Simulation summary

Within LDA, CuCo2MnN (#123) is found to have a D(E) averaged from about 0.2 eV below to about 0.2 eV above EF of 1.035 states/eV per atom, a spin polarization P close to the Fermi level of -13.92 % and a max. atomic spin moment ms of 2.625 μ_B.